DFT results

c-boron nitride, boron-site vacancy, charge -1, spin 1, about Cs symmetry, nucleus: B with 4 N at 1.51 to 1.58 Å, 1.51 Å from the atom with the most spin, mean of 2 alike
functional: PBEsol on HSE06 geometries
remark: not a gapped ground state in this method
isotropic hyperfine parameter a for ¹¹B: -5.70 MHz
¹¹B anisotropic hyperfine constant b (A∥ = a + 2b): 1.09 MHz
boron-11 quadrupole coupling constant (QCC): -0.55 MHz
N↑ − N↓ in the atom's Voronoi cell: 0.000 electrons